Computed values

crystal & system & theory & remark & log10 of the equilibrium fractional coverage by the intact molecule at 250 °C, ignoring reactions \\
\hline
bare Cu(111) & HfCl4 adsorbed on a full inhibitor layer of butyltrihydroxysilane (bound by Si(nBu)(OH)3 → SiC4H11O3* + ½ H2; 5.4 per nm²), 1.48 nm² cell, gas at 10 Pa & transition-state theory on r2SCAN+rVV10 & not checked against measurements; the reference layer relaxed to a lower form; with estimated vibrations & -10.4 \\
bare a-HfO$_2$ & (cyclopentadienyl)tris(dimethylamido)hafnium adsorbed, surface cell area 1.19 nm², p = 10 Pa & transition-state theory on ωB97M-V//r2SCAN+rVV10 & not checked against measurements; crowded by its periodic images; one patch of a glass that a learned potential made & 0.0 \\
bare TiN(100) slab & bis(ethylcyclopentadienyl)ruthenium adsorbed on a full inhibitor layer of (dimethylamino)dimethyl(octyl)silane (bound by SiMe2(nOct)(NMe2) → SiC12H28N* + ½ H2; 1.1 per nm²), less one molecule per cell,, surface cell area 1.78 nm², p = 10 Pa & transition-state theory on rev-vdW-DF2//r2SCAN+rVV10 & not checked against measurements; its electronic state is in doubt; with estimated vibrations & -4.7 \\
bare Ru(0001) & RuO4 adsorbed on a full inhibitor layer of diethyl sulfide (bound by Et2S → C2H5S* + C2H5*; 2.5 per nm²), 1.57 nm² cell, gas at 10 Pa & transition-state theory on rev-vdW-DF2//r2SCAN+rVV10 & not checked against measurements; the adsorbed precursor has a lower state, perhaps behind a barrier; the inhibitors move aside, over an unknown barrier; with estimated vibrations & 0.0 \\